Simulation summary

## CaBePH in P3m1
PBEsol+D3(BJ) results
V/N: 12.6 Å^3/atom

## SrPbZn2Cl8 in I-4
HSE results
calculated direct band gap: 5.490 eV
median optical transition energy E_med: 9.888 eV

## FePtNi3 in Cmcm
SOGGA results
net magnetic moment μ: 1.02 μB/atom

## Y2Sb in P4/nmm
LDA results
formation energy: -0.91 eV/atom

## MgRh4CoGa2 in P4/mmm, +3.6% shear strain between [001] and [110]
r²SCAN results
remark: doubtful: the cells may be in different spin or electronic states, so their differences needn't come from the stated change
energy relative to the unstrained structure: 4.285 meV/atom

## ZrPtS3Se in Pm
rev-vdW-DF2 results
remark: doubtful
me*: 0.44 m₀

## YScSe2O6F2 in Pm, +1.6% biaxial strain in the (010) plane, other dimensions held
GGA-PBEsol results
remark: doubtful
me*: 2.43 m₀

## HgGa4As4S in R3m
PET-OMat-S (machine-learned potential) results
K0: 56 GPa

## Hf3ScGe4Sb4 in P-1
PET-OMat-S (machine-learned potential) results
V/N: 21.2 Å^3/atom

## Y2Cr2CSi2 in C2/m
PET-OMat-S (machine-learned potential) results
K0: 124 GPa

## YAuSnS3 in Cmcm, (001)-plane biaxial strain: -0.75%
WC results
calculated electronic band gap: 0.75 eV

## Pd3TeSe5 in R3
LDA results
V/N: 19.8 Å^3/atom

## TiSn3S4Te4 in C2
WC results
density of electronic states g(E) within roughly 0.4 eV on either side of the Fermi level: 0.426 states/eV per atom

## LiVC2O6 in R-3
r²SCAN results
V/N: 9.2 Å^3/atom

## TiHfCN in R3m
MS-PBEl results
V/N: 11.0 Å^3/atom

## SrO (strontia) in P63/mmc, (11-20)-plane biaxial strain: +1%
DD-r2SCANH results
calculated direct band gap: 5.546 eV
median optical transition energy E_med: 11.18 eV
experimental value: unstrained SrO (NaCl type, Fm-3m): smallest direct gap 5.79 eV (single crystal, 2 K, direct gap at X point)

## TaTi2Cr4Mo in Pmmm
LAK results
density of electronic states g(E) within roughly 0.2 eV on either side of the Fermi level: 1.040 states/eV per atom

## LaCa6 in R-3
HSEsol results
density of electronic states g(E) within roughly 0.2 eV on either side of the Fermi level: 1.211 states/eV per atom

## CuAlSSe in P1, ordered P1 structure with 58% unlike-atom pairs
SevenNet-l3i5+D3(BJ) (machine-learned potential) results
formation energy: -0.73 eV/atom

## KReBr6 in R-3
PET-OMat-S (machine-learned potential) results
G_VRH: 2.84 GPa
Hill-averaged Young's modulus: 7.57 GPa
single-crystal elastic constant C11: 11.70 GPa
single-crystal elastic constant C12: 5.53 GPa
single-crystal elastic constant C13: 4.88 GPa
single-crystal elastic constant C33: 13.15 GPa

## ScMn6Al2Ge4 in P-6m2, spin-unpolarized
GGA-PBEsol results
length of lattice vector a: 4.882 angstrom
cell parameter along the c axis: 8.216 angstrom
density ρ: 7.042 g/cm3
mean NN distance: 2.502 angstrom

## Y6ScInN8 in P2/m, (100)-plane biaxial strain: -0.5%
GGA-PBEsol results
V/N: 13.6 Å^3/atom

## Hf4Pt4AlInSb2 in I-4
GGA-PBEsol results
formation energy: -0.97 eV/atom

## Co4Pd3Ir in Immm
GGA-PBEsol results
remark: doubtful: the average over energy may be far from the value at the Fermi level itself, and can even change the other way
density of electronic states g(E) within roughly 0.2 eV on either side of the Fermi level: 1.142 states/eV per atom

## Y3NiLiCuAl3 in P-62c
r²SCAN results
density of electronic states g(E) within roughly 0.4 eV on either side of the Fermi level: 0.719 states/eV per atom

## Zn2SSe in R3m, under 1.5 GPa pressure
r²SCAN results
V/N: 20.7 Å^3/atom

## TaSiC2 in P3m1, (0001)-plane biaxial strain: -1.6%
PET-MAD-S 1.6 (machine-learned potential) results
energy relative to the unstrained structure: 5.962 meV/atom
average of the two in-plane principal stresses (tension taken as positive): -4.944 GPa

## TiWCSi in R3m, (0001)-plane biaxial strain: -2.4%
r²SCAN results
V/N: 12.8 Å^3/atom

## SnPtS4 in P-3m1
rev-vdW-DF2 results
remark: doubtful: the gap is so narrow that the bands may be inverted
me*: 0.55 m₀

## PdSe2 in Pa-3, +1.8% shear strain between [110] and [001]
PBEsol+D3(BJ)-ATM results
energy relative to the unstrained structure: -0.099 meV/atom
stress in shear: 0.208 GPa

## BaZn2As2 in P-3m1, (0001)-plane biaxial strain: +1%
r2SCAN-L results
median optical transition energy E_med: 3.254 eV
energy relative to the unstrained structure: 0.904 meV/atom
average of the two in-plane principal stresses (tension taken as positive): 1.016 GPa

## C6H12Te2 in P-1, on the lattice of C6H12Se2
RS-DDH+SOC results
calculated direct band gap: 2.685 eV